With r2SCAN, we obtain for CoNi4Zn5 in P4/mmm a free-carrier plasma energy without interband screening of 5.48 eV, a lowest principal unscreened plasma frequency of 5.20 eV, a lowest plasmon energy of 13.48 eV, a −ε1/ε2 at 633 nm of 0.52, a solar absorptance of an opaque sample of 38 % and a visible light transmittance of a 10 nm film of 35 %.
With r2SCAN, we obtain for Sm5Ge3C in P63/mcm a free-carrier plasma energy without interband screening of 1.69 eV, a lowest principal unscreened plasma frequency of 0.97 eV, a lowest plasmon energy of 14.46 eV, a solar absorptance of an opaque sample of 54 %, a visible light transmittance of a 10 nm film of 30 % and a bandwidth of hyperbolic dispersion of 0.00 eV.